{"compound": "InGaMgO₄ (indium gallium magnesium oxide)", "space_group": "R3m, no. 160", "system": "Cd dopant on an In site (Cd(In)), 1 in 4", "method": "r2SCAN", "net magnetic moment of the simulation cell (spin only) [μ_B]": 1, "max. atomic spin moment m_s [μ_B]": 0.171}
{"compound": "YSc2GaN4", "space_group": "P1", "method": "r2SCAN", "calculated density [g/cm^3]": 5.297, "mean nearest-neighbour (NN) spacing [Å]": 2.164, "average distance from Ga to its 5 nearest neighbors [Å]": 2.161}
{"compound": "ordered Hf₀.₅Ti₀.₅N", "space_group": "P-3m1, no. 164", "system": "(10-10) facet, 10.7 Å film", "method": "PBE", "surface energy per unit area [J m-2]": 1.6}
{"compound": "hexagonal ZnSe", "system": "(10-10) facet, 7.0 Å film", "method": "HSE06+D3(BJ)", "valence band maximum below the vacuum level [eV]": 6.3, "measured": "ZnSe (phase not stated): ionisation energy = 6.82 eV (photothreshold)"}
{"compound": "CO₂", "space_group": "P3₁21, no. 152", "method": "PBEsol", "lattice parameter a [Å]": 4.022, "c-axis lattice parameter [Å]": 4.585, "calculated density [g/cm^3]": 3.413, "mean nearest-neighbour (NN) spacing [Å]": 1.393, "shortest nearest-neighbor distance [Å]": 1.393, "measured": "CO2 (cubic, Pa-3): density = 1.56 g/cm³ (194 K)"}
{"compound": "Pd2Ni3", "space_group": "I4/mmm", "system": "(110) surface, 5.7 Å film", "method": "PBE", "surface energy per unit area [J m-2]": 1.7}
{"compound": "Au₂PbP₂ (gold lead phosphide)", "space_group": "Cmcm, no. 63", "system": "Cd dopant on an Au site (Cd(Au)) (2-fold site), 1 in 12", "method": "rSCAN", "D(E) averaged from about 0.4 eV below to about 0.4 eV above E_F [states/eV per atom]": 0.310}
{"compound": "La", "space_group": "I4/mmm, no. 139", "method": "PBEsol", "lattice parameter a [Å]": 3.621, "c-axis lattice parameter [Å]": 5.147}
{"compound": "FeNiB", "system": "(010) film, about 8 Å thick ({100} on the underlying tetragonal axes), with Pd for the outermost Fe", "method": "PBE", "D(E) averaged from about 0.2 eV below to about 0.2 eV above E_F [states/eV per atom]": 0.677, "spin polarization near E_F [%]": -27.68, "max. atomic spin moment m_s [μ_B]": 1.794}
{"compound": "CsNa₂BO₃", "space_group": "Pmmn, no. 59", "system": "(100) facet, 8.8 Å film", "method": "PBE", "valence band maximum below the vacuum level [eV]": 4.0}
{"compound": "Ti₃VO₈ (titanium vanadium oxide)", "space_group": "C2/m, no. 12", "method": "PET-OMat-S (machine-learned potential)", "mean atomic volume [A^3/atom]": 11}
{"compound": "Ag-Cu-Sn compound Ag₂CuSn", "space_group": "Pmn2₁, no. 31", "method": "PET-OMat-S (machine-learned potential)", "remark": "without LO-TO splitting", "maximum zone-center phonon frequency (no LO-TO splitting) [cm-1]": 160}
{"compound": "ε-Au₃In", "system": "(100) facet, 7.0 Å film", "method": "PBEsol", "remark": "doubtful: it includes the strain energy of another functional's geometry", "surface energy per unit area [J m-2]": 1.0}
{"compound": "α-NaFeO2-type KBiS₂", "system": "(11-20) facet, 10.2 Å film", "method": "r2SCAN", "mean nearest-neighbour (NN) spacing [Å]": 2.812, "height difference between the highest and lowest nuclei in the film [Å]": 8.720, "shortest nearest-neighbor distance [Å]": 2.615}
{"compound": "sphalerite ZnTe", "system": "(110) facet, 10.9 Å film", "method": "PBEsol", "conduction band minimum below the vacuum level [eV]": 3.6, "measured": "ZnTe (zincblende, F-43m): electron affinity = 3.53 eV"}
{"compound": "KPt2S3", "space_group": "R-3m", "system": "neutral K vacancy, 24-atom cell, from the pure elements", "method": "SevenNet-0 (machine-learned potential)", "defect formation energy [eV]": 1.9}
{"compound": "Si", "space_group": "P-1", "system": "C substituting for Si (site 4 of 4), 1 in 32", "method": "HSE06@PBE", "computed widest band gap in the vicinity of the Fermi level [eV]": 0.847, "computed energy separation between the highest filled and lowest empty states [eV]": 0.847, "measured": "undoped Si (diamond structure, Fd-3m): band gap = 1.12 eV"}
{"compound": "Ti₆CN₅", "space_group": "P2/m, no. 10", "method": "PBEsol", "lattice parameter a [Å]": 5.171, "b lattice parameter [Å]": 2.981, "c-axis lattice parameter [Å]": 7.307}
{"compound": "Co2Cu3", "space_group": "Immm", "method": "MACE-MPA-0 (machine-learned potential)", "remark": "without LO-TO splitting", "maximum zone-center phonon frequency (no LO-TO splitting) [cm-1]": 231}
{"compound": "In4AlGaP4As2", "space_group": "C222", "method": "PBEsol", "average distance from Al to its 4 nearest neighbors [Å]": 2.408}
{"compound": "rhombohedral Sb₂Se₃", "system": "2D form, 1 layer", "method": "optB88-vdW", "remark": "doubtful: it includes the strain energy of another functional's geometry", "formation energy from the elements [eV per atom]": -0.2}
{"compound": "ordered Sn₀.₅Si₂.₅N₄", "space_group": "Pm, no. 6", "method": "PET-OMat-S (machine-learned potential)", "formation energy from the elements [eV per atom]": -0.8}
{"compound": "α-Zr", "space_group": "P6₃/mmc, no. 194", "system": "neutral vacancy (Vac(Zr)), 36-atom cell", "method": "PBEsol", "D(E) averaged from about 0.4 eV below to about 0.4 eV above E_F [states/eV per atom]": 1.114}
{"compound": "LaPd₂Sb₂ (lanthanum palladium antimonide)", "space_group": "P4/nmm, no. 129", "system": "(100) facet, 9.4 Å film", "method": "r2SCAN", "remark": "doubtful: it includes the strain energy of another functional's geometry", "surface energy per unit area [J m-2]": 0.8}
{"compound": "BaScO2I", "space_group": "Cmcm", "system": "neutral O vacancy, 30-atom cell, from the pure elements", "method": "PBE", "remark": "doubtful: it includes the strain energy of another functional's geometry", "defect formation energy [eV]": 6.0}
{"compound": "Fe-Ni compound Fe₃Ni₂", "space_group": "C2/m, no. 12", "method": "LAK", "D(E) averaged from about 0.4 eV below to about 0.4 eV above E_F [states/eV per atom]": 0.778, "spin polarization near E_F [%]": -67.76, "max. atomic spin moment m_s [μ_B]": 2.924, "measured": "Fe0.6Ni0.4 (alloy, Fm-3m): ordered moment = 2.44 μB (polycrystal, for Fe, 298 K, disordered, neutron scattering)"}
{"compound": "Hg₆SeTe₅", "space_group": "Cm, no. 8", "system": "(010) facet, 20.5 Å film", "method": "PBEsol", "conduction band minimum below the vacuum level [eV]": 4.8}
{"compound": "α-Pt₂Si", "system": "(100) facet, 5.9 Å film", "method": "PBEsol", "mean nearest-neighbour (NN) spacing [Å]": 2.417, "height difference between the highest and lowest nuclei in the film [Å]": 3.935, "shortest nearest-neighbor distance [Å]": 2.406}
{"compound": "K₄ZnAs₂ (potassium zinc arsenide)", "space_group": "R-3m, no. 166", "system": "neutral As on the Zn site (As(Zn)), 28-atom cell", "method": "PBE+D3(BJ)", "net magnetic moment of the simulation cell (spin only) [μ_B]": 1, "max. atomic spin moment m_s [μ_B]": 0.394}
{"compound": "TiNb2CN2", "space_group": "Imm2", "system": "(010) surface, 6.5 Å film", "method": "PBEsol", "mean nearest-neighbour (NN) spacing [Å]": 2.096, "height difference between the highest and lowest nuclei in the film [Å]": 4.559, "shortest nearest-neighbor distance [Å]": 2.014}
{"compound": "L10 PtZn", "system": "(110) facet, 18.3 Å film", "method": "PBE", "WF [eV]": 4.7}
{"compound": "Ta-W-Mo compound Ta₂WMo₂", "space_group": "C2/m, no. 12", "method": "PET-MAD-S 1.6 (machine-learned potential)", "formation energy from the elements [eV per atom]": -0.1}